{"compound": "Tl3AsS4", "space_group": "Pnma", "method": "r2SCAN, corrected for spin-orbit coupling", "formation energy [eV/atom]": -0.33}
{"compound": "zircon-type LuVO4", "method": "revPBE+D3", "remark": "the highest polar mode's", "TO phonon at Γ [cm⁻¹]": 808}
{"compound": "orthorhombic Be2(BO3)(OH)", "space_group": "Pbca, #61", "method": "r2SCAN+D3", "formation energy [eV/atom]": -2.54}
{"compound": "monoclinic Bi2O3", "method": "HSE06, corrected for spin-orbit coupling", "theoretical band gap [eV]": 3.27, "measured": "band gap = 2.85 eV (α, monoclinic)"}
{"compound": "half-Heusler TiNiSn", "space_group": "F-43m", "method": "rVV10", "elastic constant C33 [GPa]": 213, "elastic constant C44 [GPa]": 63.9, "elastic constant C66 [GPa]": 63.9}
{"compound": "spinel CdCr2Se4", "space_group": "Fd-3m", "method": "HSE06 hybrid DFT", "lattice constant a [Å]": 10.810, "measured": "a = 10.721 Å (spinel)"}
{"compound": "theta-Fe4Al13", "space_group": "C2/m", "method": "r2SCAN+rVV10", "volume [Å³/atom]": 14.0}
{"compound": "cubic La3S4", "space_group": "I-43d, #220", "method": "DFT-LDA", "elastic constant C33 [GPa]": 151, "elastic constant C44 [GPa]": 39.7, "elastic constant C66 [GPa]": 39.7}